Simulation summary

- Ta(CH3)3Cl2 adsorbate on Si-terminated TaSi2(10-12) bearing 13.8 H atoms nm⁻², 1.53 nm² cell: rev-vdW-DF2 (remark: this method missed its lab check on clean surfaces) ΔE_ads (negative for stable adsorption) -0.59 eV
- monoclinic HfO2(010) between TiN(001) electrodes with 7.5 more O per nm², Ti atom (bonded to 4 O at 1.75 to 2.37 Å and 3 N at 2.13 to 2.39 Å; bonded to the added N; 0.9 Å outside the electrode's outer plane) at interstitial N (in the electrode's outer plane) in a stack: r²SCAN (remark: one small model of the interface; includes a wider rearrangement of the stack) ground-state net Bader charge on the titanium atom 2.15 e